Calculated properties

## monolayer MoS2, after adsorbing 11.5 O per nm², 1.40 nm² cell
r2SCAN+rVV10 results
remark: a rebuilt layer, which a real surface needn't reach
pre-modification mean Bader charge of surface Mo that becomes bonded to 1 added O: 1.33 e
mean Bader charge of surface Mo bonded to 1 added O, after modification: 1.51 e
⟨d(Mo–S)⟩ of the intact back bonds before modification for surface Mo bonded to 1 of the added O atoms: 2.403 angstrom
mean d(Mo–S) of intact back bonds, post-modification, surface Mo with 1 added O: 2.404 angstrom

## scandium trialuminide (Pm-3m), freestanding [111]-oriented nanowire, 1.68 nm in diameter,, 92 atoms/cell, cell formula Al69Sc23
DFT-r2SCAN results
remark: this method missed its lab check on elements' work functions
work function Φ: 3.86 eV